Calculated properties

clean Rh(111) surface after uptake of 1.3 Cl atoms/nm², 0.75 nm² surface cell | r²SCAN+rVV10 (remark: from a provisional projection; its electronic state is in doubt; r2SCAN+rVV10's magnetism here may be an artefact) | average Cl-Rh ICOHP for added Cl at an fcc hollow site bonded to 3 Rh: -1.85 eV | mean ICOBI per Cl–Rh bond for Cl adsorbed in an fcc hollow and coordinated to 3 Rh: 0.26